compound, case, functional, remark, result
methyl-terminated OSG (SiCOH) with Me/Si ≈ 0.33 (Si30C10O55H30 cell), "reaction Si-CH3 + HBr → Si-Br + CH4 of one molecule with one Si-CH3 bond, at one 1.83 Å bond picked as typical, with the attacked Si bonded to 3 O and 1 C, and the leaving C to 3 H and 1 Si at angles of 110°, 111° and 111° to the bond, at the transition state", r2SCAN+rVV10, the glass is a bond-switching model, imag. freq. (rest of host fixed) 396 cm⁻¹; separation between the Si under attack and the departing C 2.17 Å; d(Si–Br) between the attacked atom and the Br from the molecule 3.03 Å; separation between the incoming molecule's Br and the transferred H 1.92 Å; C···H distance (leaving atom to transferred atom) 1.26 Å
"SiOₓ glass (x = 1.75, simulated as Si40O70)", "reaction Si-O + HBr → Si-Br + H-O of one molecule with one Si-O bond, at one 1.63 Å bond picked as typical, with the attacked Si bonded to 3 O and 1 Si, and the leaving O to 2 Si at an angle of 147° to the bond, at the transition state", r2SCAN+rVV10, the glass is a bond-switching model; the attacked bond doesn't fully break; a higher saddle may lie on the way, imag. freq. (rest of host fixed) 558 cm⁻¹; separation between the Si under attack and the departing O 1.78 Å; d(Si–Br) between the attacked atom and the Br from the molecule 2.92 Å; separation between the incoming molecule's Br and the transferred H 1.72 Å; O···H distance (leaving atom to transferred atom) 1.23 Å
amorphous Hf2Si2O5N2, "reaction Hf-O + H2 → Hf-H + H-O of one molecule with one Hf-O bond, at one 2.11 Å bond picked for a low product, with the attacked Hf bonded to 4 O and 2 N, and the leaving O to 3 Hf at angles of 91° and 122° to the bond, at the transition state", r2SCAN+rVV10, a learned potential made the glass, imag. freq. (rest of host fixed) 433 cm⁻¹; separation between the Hf under attack and the departing O 3.47 Å; d(Hf–H) between the attacked atom and the attacking atom from the molecule 2.05 Å; r(attacking H···transferred H) 0.87 Å; O···H distance (leaving atom to transferred atom) 1.48 Å